First-principles data

When tin diffusion via vacancies in HfN (hafnium mononitride) (space group Fm3̄m, cubic) (substitutional on the Hf site, paired with a Hf vacancy, chemical potentials limited by the elemental phases or spontaneous vacancy formation, competing compounds neglected) is calculated with DFT-r2SCAN (remark: this method missed its lab check; diffusion in real samples may be far faster), the Q with thermal equilibrium vacancies (Hf-rich limit) is 4.50 eV and the Q with thermal equilibrium vacancies (N-rich limit) is 3.61 eV.